DFT results

| Compound | Case | Method | Remark | Core-level Ta 4f7/2 binding energy (from the Fermi level, calibrated to one measured line) [eV] |
|---|---|---|---|---|
| distorted cubic TaN(100) without adsorbates | surface Ta atom (bonded to 5 N, and to C of the adsorbate; 0.6 Å below the adsorbate-free surface's top heavy atom) beside reacted hexafluorobutadiene (split into C4F2 (on N and Ta) and 4 × F (on Ta)), coverage = 0.65/nm2 | RPBE ΔSCF on r2SCAN+rVV10 geometries | its lab check passed, but had no case like this; the thin slab distorts; the surface is metastable, as it has a lower form; the slab is probably too thin, so it may be 0.4 eV off; its calibration, in a metal, may not carry over; other products may be lower | 23.79 |